Computed values

formula & space group & system & functional & result \\
\hline
Ni8La16O33 & I-4 & - & r²SCAN & density 7.06 g/cm³; energy above competing phases 11 meV/atom; cohesive energy 6.34 eV/atom; states at Fermi level 0.01 per eV per atom \\
Sc2GeCl2 & R-3m & - & r²SCAN+D4 & density 3.43 g/cm³; energy above competing phases -18 meV/atom \\
ordered BeGeAs1.5P0.5 & C2 & (101) surface plane & r²SCAN+rVV10 & surface energy 1.2 J/m2 \\
CdZnS2 & P-4m2 & - & DD-RSH-CAM with spin-orbit coupling & calculated excess of the least direct gap over the band gap by DD-RSH-CAM 0.00 eV \\
Ca2Pd2Al & C2/c & - & r²SCAN & resistivity at 300 K of a square wire 8 nm wide in r2SCAN, with any correction for spin-orbit coupling 34.9 μΩ cm; Drude lifetime of the electrons at 300 K in r2SCAN, with any correction for spin-orbit coupling 28.2 fs; phonon-limited resistivity at 77 K by Ziman's formula in r2SCAN, with any correction for spin-orbit coupling 3.15 μΩ cm; plasma energy in r2SCAN, with any correction for spin-orbit coupling 2.96 eV; rise of the phonon-limited resistivity with temperature at 300 K in r2SCAN, with any correction for spin-orbit coupling 0.364 % per K; ratio of the highest to the lowest resistivity by direction in r2SCAN, with any correction for spin-orbit coupling 3.29 \\
Cr5Se8 & C2/m & - & r²SCAN & shear modulus 25 GPa; Young's modulus 62 GPa \\
TcSi & P213 & - & r²SCAN & volume 13 Å³/atom \\
Ca3GaN3 & P21/c & - & HSE06, on the structure from r²SCAN, of the electrons alone, at long wavelengths & birefringence in HSE06 0.035; refractive index in HSE06 2.323 \\